Computed values

Q: What does r²SCAN+rVV10 give for a neutral Ba_Zn center in BaZnCr2O8 (#148) (relative to the pure elements, supercell of 48 atoms)?
A: The E_form is -2.4 eV.

Q: What does r²SCAN give for a (10-10) slab of HP-LaPdSn (13.1 Å slab)?
A: The specific surface energy is 1.1 J/m2.

Q: What does optB88-vdW give for Ti2VSe6 (#12)?
A: The calculated energy gap is 0.0 eV.

Task: estimate the r²SCAN+D3(BJ)-ATM result for a Pt_Pd center (site 1 of 3) in Sr2Pd4CuSn3 (#115) (1 of 16 replaced).
Answer: substitution energy E_sub -0.2 eV

Q: What does r²SCAN give for W substituting for Pt in PtTe (R-3m) (1 in 14) (remark: doubtful: it includes the strain energy of another functional's geometry)?
A: The substitution energy E_sub is 1.9 eV.

Q: What does PBEsol give for Ca2Ir2Al3 (#12)?
A: The Θ_D (elastic) is 319.6 K.

Task: estimate the HSE06 result for a (100) slab of Al6PAs5 (#5) (17.9 Å slab).
Answer: valence band maximum below the vacuum level 5.9 eV

Task: estimate the vdW-DF result for a (101) slab of LuAg4 (#87) (10.5 Å slab).
Answer: E_vac − E_F 4.0 eV

Task: estimate the MACE-MPA-0 (machine-learned potential) result for Zr6Al2P (P-62m) (remark: without LO-TO splitting).
Answer: highest optical phonon frequency at Γ 258 cm⁻¹

Q: What does HISS give for Sc3Pt2Sn3 (#189)?
A: The calculated energy gap is 0.0 eV.

Q: What does PBEsol give for Au3InBi2 (#12)?
A: The lattice parameter a is 7.715 Å, the length of lattice vector b is 13.55 Å and the length of lattice vector c is 5.517 Å.

Q: What does HSE06 give for a (11-20) slab of Li2SrSe2 (#164) (12.9 Å slab)?
A: The calculated direct gap E_g,dir is 3.615 eV.

Task: estimate the r²SCAN+rVV10 result for a (110) slab of Ti2TaFe (#123) (8.4 Å slab).
Answer: specific surface energy 2.6 J/m2

Q: What does HSE06 give for Ge substituting for As (site 1 of 4) in CdIn4As4Se (R3m) (1 in 16)?
A: The calculated gap between the highest occupied and lowest unoccupied levels is 0.000 eV.

Task: estimate the PBEsol result for a (10-10) slab of Zn6S5Se (#157) (17.2 Å slab).
Answer: electron affinity (EA) 3.7 eV

Task: estimate the PBEsol result for Hg2ZnCdS4 (#8).
Answer: Hill shear modulus 19.31 GPa, Hill Young's modulus E_H 52.65 GPa, Poisson's ratio (Voigt–Reuss–Hill average) 0.363, v_L (polycrystal) 3.801 km s⁻¹, polycrystalline transverse sound velocity 1.762 km s⁻¹ and Θ_D (elastic) 206.0 K